compound  symmetry  system  functional  remark  result
Cu3AsSe4  P-43m, cubic  Sb replacing Se (Sb(Se)), 1 out of 16  optPBE-vdW  doubtful: it includes the strain energy of another functional's geometry  substitution energy E_sub 0.8 eV
Y2C (diyttrium carbide)  -  slab cut parallel to the (10-11) plane, thickness ~9 Å, Sc replacing the outermost Y atoms  r2SCAN meta-GGA  -  electronic density of states near the Fermi level (within about 0.2 eV) 0.889 states/eV per atom
ZrTiCuS4  Imma, orthorhombic  neutral missing Ti atom (v(Ti)), 28-atom host supercell, chemical potentials taken from the elemental phases  r²SCAN+D3(BJ)-ATM  -  energy of formation 4.1 eV
AuNi2Hf2  P4/mbm, tetragonal  (100) surface, film 6.9 angstroms in thickness  PET-OMat-S (machine-learned potential)  -  E_surf 1.9 J/m²
ZnCdSeTe  Cm, monoclinic  -  HSE06 hybrid DFT  -  computed bandgap 0.8 eV
Sn2ZnO3  Pmmn  sheet, 1 layer  r2SCAN meta-GGA  doubtful: it includes the strain energy of another functional's geometry  formation energy from the elements -1.3 eV atom⁻¹
Ga2S2Te  Cc, monoclinic  -  GGA-PBEsol  -  electron effective mass 0.25 m₀
Hf3STe5  P3m1  -  rVV10  -  electronic density of states near the Fermi level (within about 0.4 eV) 0.251 states/eV per atom
InCa6O8  Fm-3m, cubic  neutral B at an interstitial site (B(i)), 30-atom host supercell, chemical potentials taken from the elemental phases  PET-MAD-S 1.6 (machine-learned potential)  -  energy of formation -5.5 eV
Ag2MgSiSSe3  Cm, monoclinic  Br replacing Se (Br(Se)) (site 1 of 2), 1 out of 12  r2SCAN meta-GGA  -  cell spin magnetic moment 1 Bohr magnetons; maximum spin magnetic moment on a single atom 0.260 Bohr magnetons
FeNb4Ta3  P4/mmm, tetragonal  neutral missing Nb atom (v(Nb)) (8-fold site), 32-atom host supercell, chemical potentials taken from the elemental phases  GGA-PBEsol  -  energy of formation 3.1 eV
IrTa8  I4/mmm, tetragonal  (110) surface, film 13.7 angstroms in thickness  GGA-PBEsol  -  E_surf 2.9 J/m²
CaYPd5Ge2  P4/mmm  As substituting for Ge, 1 in 8  optB88-vdW  -  electronic density of states near the Fermi level (within about 0.4 eV) 0.466 states/eV per atom
NaC (sodium carbide)  Immm, orthorhombic  (010) surface, film 16.2 angstroms in thickness  r²SCAN+D3(BJ)  -  E_surf 0.7 J/m²
Ga3AlLu4C4  Cm, monoclinic  -  r2SCAN meta-GGA  -  S-wave velocity of the polycrystalline material 3.134 km s⁻¹; θ_D from elastic constants 416.6 K
Pd2SrSi2  I4/mmm, tetragonal  (100) surface, film 8.5 angstroms in thickness  r2SCAN meta-GGA  -  avg. NN distance r_NN 2.568 Å; distance between the top and bottom atomic planes of the slab 6.676 Å; shortest interatomic distance d_min 2.388 Å